Calculated properties

Task: estimate the DFT-PBEsol result for TiRhCoGe [R3m] (+1.6% equibiaxial strain in (0001)).
Answer: out-of-plane strain ε⊥ for the (0001) orientation -1.261 %

Q: What does DD-PBE0 give for Hf3TiO8 [Pm-3m]?
A: The calculated E_gap is 2.9 eV.

Task: estimate the DFT-r2SCAN result for PuNi5 [P6/mmm] (+1% equibiaxial strain in (0001)) (remark: doubtful).
Answer: strain energy 2.282 meV per atom and average in-plane normal stress (+ tensile, − compressive) 2.867 GPa

Q: What does r2SCAN+D3(BJ) give for AgS2TaO7 [Cmcm]?
A: The V/N is 14 Å³/atom.